transition-state theory on r2SCAN+rVV10 (no better than guessing on published processes) gives the initial uptake of tricarbonyl(trimethylenemethane)ruthenium after the inhibitor 3-hexyne (100 Pa; a full layer wherever it stays) on bare Co(0001) versus amorphous SiO2 with 4.1 OH per nm² (precursor at 10 Pa) (remark: this method missed its lab check on sticking probabilities; first steps on ideal surfaces, not a film's selectivity; one patch of a glass that a learned potential made; the limits are for a further step that takes 1 s or no time; the reference surface relaxed to a lower form; the slab has a lower form; this approach missed its lab check on selectivity; uptake on Co(0001) is rough) a lower limit of the common logarithm of the Co(0001)-to-SiO2 uptake-rate ratio at 250 °C of -17.1, a lower limit of the common logarithm of the Co(0001)-to-SiO2 uptake-rate ratio at 350 °C of -14.5, an upper limit of the common logarithm of the uptake rate on Co(0001) divided by that on SiO2, 250 °C of -15.6 and an upper limit of the common logarithm of the uptake rate on Co(0001) divided by that on SiO2, 350 °C of -11.2.